formula & space group & method & density ρ [g/cm3] & nearest-neighbor distance averaged over all atoms [Å] & average distance between Rh and its 12 nearest neighbours [Å] & average distance between Al and its 12 nearest neighbours [Å] \\
\hline
ScAlRh2 & P4/mmm & PBEsol & 7.913 & 2.666 & 2.787 & 2.787 \\